Computed values

Calculations on PdLaGe2Si (100) (space group I4mm) (4.4 Å thick layer) with rev-vdW-DF2 (remark: doubtful: it includes the strain energy of another functional's geometry) yield a surface formation energy of 1.0 J m-2.
With mBEEF, we obtain for Ni4TiZrHfAs4 (space group Pm) (remark: doubtful: the average over energy may be far from the value at the Fermi level itself, and can even change the other way) a density of states within about 0.4 eV of the Fermi energy of 0.368 states/eV per atom.
Calculations on As substituting for Au in Hf4AuGeN2 (space group P-6m2) (1 in 4) with r²SCAN+SOC yield a density of states within about 0.4 eV of the Fermi energy of 0.355 states/eV per atom.
With r²SCAN+rVV10, we obtain for Br substituting for Se (site 5 of 5) in NbW3Se5Te3 (space group P1) (1 in 10) a lattice constant a of 3.423 Å, a cell length b of 5.936 Å, a length of lattice vector c of 13.93 Å, an average distance from the impurity site to the 3 nearest atoms of 2.644 Å and a volumetric strain based on volume per atom of 0.215 %.